At the DFT-r2SCAN level, FeIr2Co in Pmmn (-1% biaxial strain in the (001) plane) shows a magnetic moment per atom of 1.03 μ_B/atom.

According to rev-vdW-DF2, PdGeSe4 in P2/m, monoclinic (biaxially strained by +1% in the (100) plane) has an atomic volume of 22.4 Å^3/atom.

At the DFT-PBEsol level, Sr2Mg2SiGe in P21/m, monoclinic shows a density of states within about 0.4 eV of the Fermi energy of 0.168 states/eV per atom and an E − E(P4mm ordering) of -0.035 meV per atom.

At the DFT-r2SCAN level, CaAu3Ni2 in P6/mmm, hexagonal (same cell size and shape as BaAu3Ni2) shows an average distance from each atom to its closest neighbor of 2.734 Å and an average of the 18 shortest interatomic distances from the Ca site of 3.427 Å.